crystal & space group & case & functional & remark & result \\
\hline
Mg2Cd5Be3S10 & I-4 & - & HSE06 hybrid DFT & - & calculated energy gap including spin-orbit interaction 3.33 eV; volumetric mass density 3.80 g/cm3; energy relative to competing phases 46 meV per atom \\
calcium platinum tin oxide Ca24PtSn3O32 & Pm-3m, No. 221 & - & r²SCANh & - & calculated energy gap including spin-orbit interaction 3.76 eV; volumetric mass density 3.94 g/cm3; energy relative to competing phases 9 meV per atom \\
InCd7Mg23CuO32 & Cm, No. 8 & - & r²SCANh & - & calculated energy gap including spin-orbit interaction 1.02 eV; volumetric mass density 4.17 g/cm3; energy relative to competing phases 128 meV per atom \\
Ca15PoS14 & Immm, No. 71 & - & r²SCANh & - & calculated energy gap including spin-orbit interaction 1.84 eV; volumetric mass density 2.92 g/cm3; energy relative to competing phases 27 meV per atom \\
Zr3Ba4TeO12 & Im-3m, No. 229 & - & HSE06 hybrid DFT & - & calculated energy gap including spin-orbit interaction 2.73 eV \\
gold indium tin selenide Au8In7SnSe16 & P-4, No. 81 & - & HSEsol & - & calculated energy gap including spin-orbit interaction 1.42 eV; volumetric mass density 6.93 g/cm3; energy relative to competing phases 19 meV per atom \\
NiIn6HfB8O24 & R-3, No. 148 & - & HSE06 hybrid DFT & - & calculated energy gap including spin-orbit interaction 4.83 eV \\
Na2Si25C24H15I & P1, No. 1 & - & HSE06 hybrid DFT & - & calculated energy gap including spin-orbit interaction 3.19 eV \\
SnCd8Mg7Si16P32 & P2, No. 3 & - & r²SCANh & - & calculated energy gap including spin-orbit interaction 0.87 eV; volumetric mass density 3.24 g/cm3; energy relative to competing phases 22 meV per atom \\
Zn8P2SeS3Br2 & P-4, No. 81 & - & HSE06 hybrid DFT & - & calculated energy gap including spin-orbit interaction 2.73 eV; volumetric mass density 4.31 g/cm3; energy relative to competing phases 18 meV per atom \\
UTe15O48 & R-3 & - & r²SCANh & - & calculated energy gap including spin-orbit interaction 2.73 eV; volumetric mass density 6.51 g/cm3; energy relative to competing phases 11 meV per atom \\
silver indium gallium selenide Ag5InGa24Se40 & P1, No. 1 & - & HSE06 hybrid DFT & - & calculated energy gap including spin-orbit interaction 1.64 eV \\
Cs3VMo2S6O24 & P-3, No. 147 & - & PBE0 & - & calculated energy gap including spin-orbit interaction 3.00 eV; volumetric mass density 3.48 g/cm3; energy relative to competing phases 1 meV per atom \\
calcium gold tantalum oxide Ca8AuTa15O48 & P1, No. 1 & - & r²SCANh & - & calculated energy gap including spin-orbit interaction 2.98 eV; volumetric mass density 7.22 g/cm3; energy relative to competing phases 101 meV per atom \\
TlPr7V4O32As4 & I-42m, No. 121 & - & HSE06 hybrid DFT & 4f levels left out & calculated energy gap including spin-orbit interaction 3.34 eV \\
Ni2Cs4Te5S & P1, No. 1 & gap: HSE06, wavelength: 589, thickness: 500 & HSE06 (with r²SCAN's spin-orbit coupling added) & - & calculated energy gap including spin-orbit interaction 1.55 eV; calculated difference between the minimum direct and fundamental band gaps including spin–orbit coupling 0.02 eV \\